Simulation summary

ZrO2 in the tetragonal P42/nmc structure with Be replacing 3.12% of the cations, charge-balanced by vacancies on 1.56% of the O sites, in-plane cell vectors of the polar phase's (111) plane scaled by +2% biaxial strain, own orientation of lowest energy, one special quasi-random Zr31BeO63 cell | LDA (remark: not checked against measurements; the tetragonal cell is distorted, and is tetragonal only on average) | average high-frequency dielectric constant ε∞ 5.40
indium-doped HfO2, monoclinic P21/c polymorph, 18.8% cation-site substitution, 4.69% of O sites vacant as compensation, fully relaxed, single Hf26In6O61 SQS | LDA (remark: not checked against measurements) | average high-frequency dielectric constant ε∞ 4.84